Within DFT-LDA, Pb2Sn2HgS5 [Cm] (remark: doubtful: it includes the strain energy of another functional's geometry) is found to have an energy of formation of -0.5 eV/atom.
SnGe4Se2Te3 [R3m] was studied in DFT (PBEsol), where its energy of formation equals -0.2 eV/atom.
Hf2VN3 [P-3m1] was studied in optB88-vdW (remark: doubtful: it includes the strain energy of another functional's geometry), where its energy of formation equals -1.8 eV/atom.
Within BEEF-vdW, Ti2Fe3Pt4 [C2/m] (remark: doubtful: it includes the strain energy of another functional's geometry) is found to have an energy of formation of -0.5 eV/atom.
Zr2TiPdTe8 [Pm] was studied in optB88-vdW (remark: doubtful: it includes the strain energy of another functional's geometry), where its energy of formation equals -0.7 eV/atom.
Within DFT (PBEsol), Cr2Co2NiPt3 [Fmmm] (remark: doubtful) is found to have an energy of formation of -0.1 eV/atom.
Within vdW-DF-C09, ZnVO3 [P-1] (remark: doubtful: it includes the strain energy of another functional's geometry) is found to have an energy of formation of -2.1 eV/atom.
A two-dimensional crystal of TaMnTe2 [P21/c] (number of layers: 1) was studied in r2SCAN+D3(BJ) (remark: doubtful), where its energy of formation equals -0.3 eV/atom.
SrCaAl2O5 [Cm] was studied in r2SCAN meta-GGA, where its energy of formation equals -3.3 eV/atom.
W2V2S2Te5Se [Cm] was studied in PET-MAD-S 1.6 (machine-learned potential) (remark: doubtful: it includes the strain energy of another functional's geometry), where its energy of formation equals -0.5 eV/atom.
W3SeO12 [R-3] was studied in r2SCAN meta-GGA, where its energy of formation equals -1.8 eV/atom.
Ba3Al4 [Immm] was studied in r2SCAN meta-GGA (remark: doubtful: it includes the strain energy of another functional's geometry), where its energy of formation equals -0.2 eV/atom.
Pd2Cu7 [P-31m] was studied in MACE-MPA-0 (machine-learned potential), where its energy of formation equals -0.1 eV/atom.
Within DFT (PBEsol), CoRuP2 [P21/m] is found to have an energy of formation of -0.7 eV/atom.
Within TM, L21 MnCu2Al (remark: doubtful: it includes the strain energy of another functional's geometry) is found to have an energy of formation of -0.1 eV/atom.
Within r2SCAN meta-GGA, FeRhS4 [P21/c] is found to have an energy of formation of -0.5 eV/atom.